DFT results

AlCu2BSe4 [I-4, #82] | r²SCAN+rVV10 | enthalpy of formation: -0.5 eV per atom
intermetallic MnNi4Al3 [R-3m, #166] | r2SCAN | enthalpy of formation: -0.6 eV per atom
CoNbO4 (cobalt niobium oxide) [C2/m, #12] | r²SCAN+rVV10 | enthalpy of formation: -2.2 eV per atom
thortveitite-type Ca2As2O7 [C2/m] | r2SCAN | enthalpy of formation: -2.3 eV per atom
LaRuSi (lanthanum ruthenium silicide) [P4/nmm, #129] | r²SCAN+rVV10 | enthalpy of formation: -0.8 eV per atom
KMo3S3 (potassium molybdenum sulfide) [P63/m, #176] | r²SCAN+rVV10 | enthalpy of formation: -0.9 eV per atom
Mg3K2SiP4 [C222, #21] | r2SCAN | enthalpy of formation: -0.7 eV per atom
zinc carbodiimide [P42/mmc, #131] | HSE06 | enthalpy of formation: 0.0 eV per atom
intermetallic LiSr3In [Cmcm, #63] | r²SCAN+rVV10 | enthalpy of formation: -0.3 eV per atom
CaMnF6 (calcium manganese fluoride) [R-3, #148] | r²SCAN+U | enthalpy of formation: -3.2 eV per atom
dysprosium trichloride [C2/m, #12] | r2SCAN | enthalpy of formation: -2.6 eV per atom [measured: formation enthalpy = -976.2 kJ/mol]
NaKTeO3 [P-3, #147] | HSE06 | enthalpy of formation: -1.5 eV per atom